compound & space group & case & theory & result \\
\hline
(010) Al5 As4 N1 surface & Cm & film thickness 5.8 Å & DFT-HSE06 & average nearest-neighbor distance 2.199 Å; height difference between the highest and lowest nuclei in the film 4.500 Å; shortest interatomic distance d$_{min}$ 1.809 Å \\
C1 N1 P1 Zn1 & Fdd2 & - & DFT-HSE06 & calculated band-gap energy 2.64 eV \\
Ir2 La1 Ta2 & I4/mmm & - & DFT-HSE06 & incompressibility 164 GPa \\
(010) K1 Rb1 S1 surface & Pnma & film thickness 9.9 Å & DFT-HSE06 & E$_{vac}$ − E$_{CBM}$ 1.14 eV \\